H2O2* dissociation to OOH* and H* on the Ir(111) surface at a Cp precoverage of 1.9 nm⁻² (1.61 nm² cell) was studied in harmonic transition-state theory on optB88-vdW//rev-vdW-DF2 (remark: the same calculation in rev-vdW-DF2 missed its lab check on clean surfaces' barriers; an adsorbed state may be short-lived; the layer has a lower arrangement that the search missed), where its common logarithm of the rate constant of the back reaction in s⁻¹ per site, at 300 °C and unit coverages equals 6.6.
Within r2SCAN with a full core hole, an O atom (neighbours Ga at 1.86 Å (which has 4 O), Ga at 1.91 Å (4 O), Ga at 2.03 Å (4 O); 1.69 Å from the defect) at an O vacancy (charge +2; the missing O was bonded to 3 Ga; nearest metals Ga at 2.2 Å, Ga at 2.3 Å, Ga at 2.3 Å, Ga at 3.4 Å and In at 3.4 Å) in amorphous In-Ga-O with In:Ga = 1:5 (1 eV broadening, energy scale calibrated to ZnO's measured peak) (remark: such values missed their lab check; a learned potential made the glass) is found to have an O K-edge onset energy (σ = 0.25 Mb) of 532.76 eV, a spectral centroid E_c of the oxygen K-edge absorption in the range 528 to 548 eV of 538.59 eV, a location of the 1st of 2 maxima in the O K-edge absorption cross-section of 534.0 eV and an energy position of oxygen K-edge XANES peak 2 of 2 of 545.3 eV.
Within rev-vdW-DF2//r2SCAN+rVV10, the reaction HF(g) → HF(surface, split or whole) on GaN(10-10) terminated with one F per top Ga and one H per top N, after adsorption of 4.1 HF per nm² (0.99 nm² cell) (remark: not checked against measurements; a rebuilt layer, which a real surface needn't reach) is found to have a cumulative average reaction energy up to this coverage, starting from zero of -0.58 eV and a mean differential reaction energy over the coverage step from 2.0 per nm² to this coverage of -0.66 eV.
Vacancy-mediated migration of Co in RhAl (Pm-3m, #221) (on Rh's site, paired with a vacancy of Rh, rich limits set by the pure elements or spontaneous vacancies, ignoring other compounds) was studied in PBEsol on r2SCAN geometries (remark: the same calculation in r2SCAN missed its lab check; an upper bound; diffusion in real samples may be far faster), where its Q with thermal equilibrium vacancies (Rh-rich limit) equals 5.43 eV and its Q with thermal equilibrium vacancies (Al-rich limit) equals 3.49 eV.
Within r2SCAN+rVV10, Sr/Ta co-doped tetragonal HfO2 (P42/nmc) with 6.25% Sr and 12.5% Ta on the cation sites (stress-free, one quasi-random Hf26Ta4Sr2O64 cell) (remark: the tetragonal cell is distorted, and is tetragonal only on average) is found to have an average Bader charge of Ta of 3.03 e, an average Bader charge of Hf of 2.73 e, an average Bader charge of Sr of 1.59 e and an average Bader charge of O of -1.35 e.
N on O's site next to N on O's site in cubic Y2O3 (Ia-3) (charge +3, spin 1/2, about C1 symmetry, nucleus: O with 4 Y at 2.27 to 2.33 Å, 2.96 Å from the atom with the most spin) was studied in HSE06, where its ¹⁷O HFC principal value A_ii (lowest in magnitude) equals -0.72 MHz, its intermediate-magnitude principal value of the ¹⁷O hyperfine tensor equals -0.75 MHz, its oxygen-17 hyperfine interaction tensor eigenvalue farthest from zero equals -4.64 MHz and its core spin-polarisation contribution to A_iso(¹⁷O) equals 0.88 MHz.
Within r2SCAN+rVV10, the band of the rock of CH3 bonded to C (mixed with the rock of CH3 bonded to N; the higher in wavenumber of 2 such; 2 modes per cell) at the reacting site before the step N-Hf(NH2)(NEtMe)2* + NH3 → N-Hf(NH2)2(NEtMe)* + HNEtMe (earlier: Hf(NEtMe)4 binds at N-H and loses NEtMe as HNEtMe, then NH3 replaces the grafted group's NEtMe with NH2, releasing HNEtMe) on β-Si3N4(0001) with 6.0 NH2 and 6.0 NH per nm² (1.5 nm² cell) (remark: such values missed their lab check in r2SCAN+rVV10) is found to have an intensity-weighted harmonic frequency ΣI_iω_i/ΣI_i of 1090 cm⁻¹.
Within RPBE on rescaled r2SCAN geometries, (0001) cleavage with Rh replacing Ru atoms at the fracture plane in Ru (P63/mmc, #194) (3.95 Rh per nm² or 1 per 4 primitive cells of the plane, neutral cell, cut between atomic planes 2.13 Å apart) (remark: not checked against measurements) is found to have an energy per unit cross-sectional area to cleave into two relaxed surfaces of 4.65 J/m².